DFT results

PET-OMat-S (machine-learned potential) predicts that In5Al in Cmmm (remark: doubtful: it relaxed to a cell whose proportions differ from the given one's by over 8%) has a formation enthalpy of 0.08 eV per atom.
r2SCAN predicts that VCrGe2O8 in Imm2 has a formation enthalpy of -2.09 eV per atom.
MACE-MPA-0 (machine-learned potential) gives TiAl4 in I4/m a formation enthalpy of -0.26 eV per atom.
PBEsol predicts that NbVMo2Pt8 in Fmmm has a formation enthalpy of -0.53 eV per atom.
optB88-vdW predicts that Ag8In3 in C2/m (remark: doubtful: it includes the strain energy of another functional's geometry) has a formation enthalpy of -0.01 eV per atom.
r2SCAN predicts that PdSn in Pnma has a formation enthalpy of -0.51 eV per atom.
BEEF-vdW gives ordered HfAl0.5Ga2.5 in Cmmm a formation enthalpy of -0.33 eV per atom.
PBEsol gives K2CdGeSe4 in I-42m a formation enthalpy of -0.79 eV per atom.
vdW-DF3-opt1 predicts that ordered Al0.625In0.375 in Amm2 (remark: doubtful: it includes the strain energy of another functional's geometry) has a formation enthalpy of 0.16 eV per atom.
PET-OMat-S (machine-learned potential) predicts that HgSbTeI in Cm has a formation enthalpy of -0.24 eV per atom.
PBEsol gives GaAl4As2Sb3 in Cm a formation enthalpy of -0.22 eV per atom.
GAM predicts that LaY2RhPd2Sn3 in Amm2 (remark: doubtful: it includes the strain energy of another functional's geometry) has a formation enthalpy of -0.74 eV per atom.
MACE-MPA-0 (machine-learned potential) predicts that Hf4ZrTi3O4 in Cm has a formation enthalpy of -1.79 eV per atom.
r2SCAN predicts that Ca3Ag6Sn5Si in Fmm2 has a formation enthalpy of -0.29 eV per atom.
LDA predicts that Hf2Ni2Zn3 in C2/m (remark: doubtful: it includes the strain energy of another functional's geometry) has a formation enthalpy of -0.40 eV per atom.
rev-vdW-DF2 gives CrSb3S8 in R-3m (remark: doubtful: it includes the strain energy of another functional's geometry) a formation enthalpy of -0.39 eV per atom.
LDA predicts that TiNbSe in P4/nmm has a formation enthalpy of -0.81 eV per atom.
r2SCAN gives Mg6SSe5 in C2/m a formation enthalpy of -1.49 eV per atom.
HSE06 gives Nb3WMo2 in Cm (remark: doubtful: it includes the strain energy of another functional's geometry) a formation enthalpy of -0.11 eV per atom.
vdW-DF-cx gives YIr3 in C2/m (remark: doubtful: it includes the strain energy of another functional's geometry) a formation enthalpy of -0.57 eV per atom.
r2SCAN gives Ti4Au4AlIn3 in Imm2 a formation enthalpy of -0.37 eV per atom.
r2SCAN+rVV10 gives Rb2CdSnCl6 in R-3 a formation enthalpy of -1.73 eV per atom.
SevenNet-0 (machine-learned potential) gives BaIrPtS5O in P1 a formation enthalpy of -0.67 eV per atom.
SOGGA11 gives Cu8Ni4InSn3 in I4mm (remark: doubtful: it includes the strain energy of another functional's geometry) a formation enthalpy of -0.05 eV per atom.
MACE-MPA-0 (machine-learned potential) gives Rh3Sn in P63/mmc a formation enthalpy of -0.28 eV per atom.
optB86b-vdW predicts that SrCuPtGe2 in I-4m2 (remark: doubtful: it includes the strain energy of another functional's geometry) has a formation enthalpy of -0.58 eV per atom.
PBEsol gives NaAg2PS4 in I-42m a formation enthalpy of -0.45 eV per atom.
MACE-MPA-0 (machine-learned potential) predicts that Pt2Ni5 in C2/m has a formation enthalpy of -0.06 eV per atom.
PBEsol predicts that ScTi4Rh5 in P4/mmm has a formation enthalpy of -0.79 eV per atom.
PET-OMat-S (machine-learned potential) gives LaPtGa2Al in Imm2 a formation enthalpy of -0.86 eV per atom.
PBEsol gives tetragonal AgInS2 a formation enthalpy of -0.43 eV per atom.
mBEEF gives scheelite SrWO4 in I41/a a formation enthalpy of -2.92 eV per atom. When it is measured, the formation enthalpy is -1635 kJ/mol, or -2.8243 eV/atom (298 K).